First-principles data

When Sr3In3SnGe2H3 (space group R3) is calculated with r2SCAN, the formation energy is -0.50 eV atom⁻¹.
When BaAu5 (space group P6/mmm) is calculated with SevenNet-l3i5 (machine-learned potential), the formation energy is -0.35 eV atom⁻¹.
When Ru3Co6Cu5 (space group P3m1) is calculated with PET-OMat-S (machine-learned potential), the formation energy is 0.14 eV atom⁻¹.
When Y2Al (space group Pnma) is calculated with PET-OMat-S (machine-learned potential), the formation energy is -0.32 eV atom⁻¹.
When Ti2WSi2 (space group P4/mbm) is calculated with PET-OMAD-S (machine-learned potential), the formation energy is -0.75 eV atom⁻¹.
We ran LDA on Al3GaP2As2 (space group P-1) (remark: doubtful: it includes the strain energy of another functional's geometry) and found that its formation energy is -0.24 eV atom⁻¹.
We ran HSE06 on Ga2Ge2O7 (space group P21/c) and found that its formation energy is -1.78 eV atom⁻¹.
When Sc5Al3 (space group I4/mmm) is calculated with PBEsol, the formation energy is -0.35 eV atom⁻¹.
We ran PBEsol on Cr3MoFe16Rh4 (space group P-43m) (remark: doubtful) and found that its formation energy is 0.00 eV atom⁻¹.
We ran MS1 on Mg2GePbP4 (space group I-4) and found that its formation energy is -0.28 eV atom⁻¹.
We ran r2SCAN on La2Zn2SiGe (space group C2/m) and found that its formation energy is -0.76 eV atom⁻¹.
When Ti5TaCo6 (space group Cmmm) is calculated with r2SCAN, the formation energy is -0.39 eV atom⁻¹.
We ran PET-OMAD-S (machine-learned potential) on LaCdInGaAl4 (space group P4mm) and found that its formation energy is -0.09 eV atom⁻¹.
When HfGaAl (space group P4/nmm) is calculated with HSE06 (remark: doubtful: it includes the strain energy of another functional's geometry), the formation energy is -0.44 eV atom⁻¹.
We ran WC on TiAl2Cu2 (space group R-3m) (remark: doubtful: it includes the strain energy of another functional's geometry) and found that its formation energy is -0.19 eV atom⁻¹.
When CsKNiCl5 (space group Imm2) is calculated with optPBE-vdW, the formation energy is -1.49 eV atom⁻¹.